Formula, Space group, System, Method, Remark, Result
rhombohedral LiBiO3, R3c, "W at the Bi position (W_Bi), 1/8 substitution", DFT (r2SCAN), -, lattice parameter a 5.298 Å; c 14.27 Å; average bond length at the dopant site (6 nearest neighbors) 1.947 Å; lattice volume change on a per-atom basis -0.279 %
orthorhombic TaVFe, Imma, -, DFT (r2SCAN), -, lattice parameter a 4.847 Å; length of lattice vector b 5.034 Å; c 6.703 Å; volumetric mass density 11.69 g/cc; nearest-neighbor distance averaged over all atoms 2.547 Å; average distance from V to its 6 nearest neighbors 2.422 Å
WCr2, I4/mmm, -, DFT (PBEsol), -, lattice parameter a 2.946 Å; c 8.816 Å; volumetric mass density 12.49 g/cc; nearest-neighbor distance averaged over all atoms 2.524 Å; minimum interatomic distance 2.498 Å
triclinic K2MoO3S, P-1, "F at the S position (F_S), 1/4 substitution", hybrid DFT (HSE06), -, lattice parameter a 6.157 Å; length of lattice vector b 7.198 Å; c 7.777 Å; mean dopant–nearest-neighbour distance 2.036 Å; lattice volume change on a per-atom basis -1.319 %
monoclinic InVO4, C2/m, "Au at the In position (Au_In) (site 1 of 2), 1/4 substitution", hybrid DFT (HSE06), -, lattice parameter a 10.26 Å; length of lattice vector b 9.437 Å; c 7.051 Å; average bond length at the dopant site (6 nearest neighbors) 2.178 Å; lattice volume change on a per-atom basis -0.071 %
PtAg2Cu5, Cm, -, DFT (r2SCAN), -, lattice parameter a 4.674 Å; length of lattice vector b 2.708 Å; c 17.22 Å; volumetric mass density 11.14 g/cc; nearest-neighbor distance averaged over all atoms 2.592 Å; average distance from Pt to its 12 nearest neighbors 2.744 Å
hcp Fe, -, "substitutional Ta (Ta_Fe), 1/36 substitution", DFT (r2SCAN), -, lattice parameter a 2.539 Å; c 4.409 Å; average bond length at the dopant site (12 nearest neighbors) 2.653 Å; lattice volume change on a per-atom basis 24.80 %
tetragonal SnMoO4, I4_1md, -, DFT (r2SCAN), not the ground state, lattice parameter a 6.639 Å; c 6.411 Å
Rb3NaW2O8, P-3m1, "As substituting for O (2-fold site), 1 in 16", DFT (r2SCAN), -, lattice parameter a 6.174 Å; c 8.330 Å; mean dopant–nearest-neighbour distance 2.409 Å; lattice volume change on a per-atom basis 6.287 %
monoclinic AgIBr2, C2/m, "Cd at the Ag position (Cd_Ag), 1/8 substitution", DFT (r2SCAN), -, lattice parameter a 7.498 Å; length of lattice vector b 4.211 Å; c 8.108 Å; average bond length at the dopant site (6 nearest neighbors) 2.823 Å; lattice volume change on a per-atom basis 0.284 %
triclinic InAl5P2As4, P1, "Ge at the As position (Ge_As) (site 1 of 4), 1/8 substitution", DFT (r2SCAN), -, lattice parameter a 3.973 Å; length of lattice vector b 6.647 Å; c 10.63 Å; average bond length at the dopant site (4 nearest neighbors) 2.464 Å; lattice volume change on a per-atom basis 0.357 %
tetragonal PtNi2CuAl4, P4mm, "Ge at the Al position (Ge_Al) (next to 6 Al and 8 Ni), 1/16 substitution", DFT (r2SCAN), -, lattice parameter a 2.930 Å; c 11.85 Å; average bond length at the dopant site (14 nearest neighbors) 2.659 Å; lattice volume change on a per-atom basis 0.100 %